When thermal ALD of Ir on Ir(111) from Ir(CH2CHCHCH2)Cp, then HI, then H2 (doses: 10 Pa for 2 s then 100 Pa for 10 s then 100 Pa for 10 s, with 5 s purges) is calculated with a mean-field microkinetic model on r²SCAN+rVV10//rev-vdW-DF2 (worse than guessing on published processes) (remark: this model missed its lab check; the model has no sink for the precursor's carbon, so any that stays limits growth; no growth of Ir; that may be false, as this functional puts deposition too far uphill), the net Ir gain per ALD cycle at a substrate temperature of 100 °C is 0.0080 atoms/nm².